formula; space group; case; method; mean fractional phonon linewidth at room temperature from r²SCAN Boltzmann transport calculations [%]
Cs2Hg2CdGeTe6; C2/c; temperature: 300; Boltzmann equation in r2SCAN+rVV10; 13.90